Calculated properties

SnSi4O9 (space group C2) by r2SCAN meta-GGA -> average nearest-neighbor distance around Si (CN = 4) 1.662 Å
AlSiTe3 (space group C2/m) by r2SCAN+rVV10 -> average nearest-neighbor distance around Si (CN = 4) 2.455 Å
ordered Cu2CdSi0.5Ge0.5S4 (space group Pm) by HSE06 hybrid DFT -> average nearest-neighbor distance around Si (CN = 4) 2.143 Å, average nearest-neighbor distance around Ge (CN = 4) 2.231 Å
ordered Cu2Sn0.5Si0.5S3 (space group Cm) by r2SCAN meta-GGA -> average nearest-neighbor distance around Si (CN = 4) 2.165 Å, average nearest-neighbor distance around Sn (CN = 4) 2.446 Å
ordered Sn0.5Si0.5P (space group Cm) by r2SCAN+D3(BJ) -> average nearest-neighbor distance around Si (CN = 4) 2.350 Å, average nearest-neighbor distance around Sn (CN = 4) 2.547 Å
Sn4Si3Ge3 (space group Cm) by r2SCAN meta-GGA -> average nearest-neighbor distance around Si (CN = 4) 2.507 Å, average nearest-neighbor distance around Ge (CN = 4) 2.523 Å
ordered Si0.5Ge2.5N4 (space group Cc) by r2SCAN meta-GGA -> average nearest-neighbor distance around Si (CN = 4) 1.741 Å, average nearest-neighbor distance around Ge (CN = 4) 1.838 Å
BaCaSiS4 (space group P2_1/m) by r2SCAN meta-GGA -> average nearest-neighbor distance around Si (CN = 4) 2.119 Å